Calculated properties

| formula | space group | theory | remark | ΔE_mix vs. R-3m Au2AgZn4 and R-3m Cu2AgZn4 [meV atom⁻¹] |
|---|---|---|---|---|
| CuAu3Ag2Zn8 | Pm, no. 6 | DFT-r2SCAN | doubtful: the cells may differ in a second way, such as a distortion that only some of them made, so their differences needn't come from the stated change | 7.839 |